formula	symmetry	case	method	remark	result
C_1 on clean RuO2(110)	-	-	r2SCAN+rVV10	this method missed its lab check on barriers; the adatom is metastable, as it's lower once it enters or rearranges the surface; it may sink or react before it hops; the slab's magnetism may be an artefact	minimum activation energy for surface diffusion by hopping 2.174 eV
tantalum carbide (TaC)	Fm-3m, #225	vacancy-assisted Y migration, replacing tantalum, with a tantalum-site vacancy as its partner	r2SCAN	not checked against measurements; activation energies built on it missed their lab check	migration barrier in all three dimensions 5.32 eV; highest transition-state energy among the impurity hops, referenced to the ground-state impurity–vacancy complex 4.76 eV